{"formula": "LiZn4GaO6", "sg": "C222", "xc": "r²SCAN", "formation energy per atom [eV atom⁻¹]": -1.82}